Q: What does DFT-LDA give for PdNi3 (Imm2)?
A: The calculated energy gap is 0.0 eV.

Q: What does HSE06+D3(BJ) give for C18H4Cl4As4S4 (P-1) (uniaxial [001] strain of +3%, laterally clamped)?
A: The calculated energy gap is 1.5 eV.